crystal  method  optical refractive index  relative static permittivity εr(0)  density ρ [g/cc]
SiO2 zeolite TON with 12 bridging CH2 groups  Ours   (PBE-D3)  1.625  3.95  1.71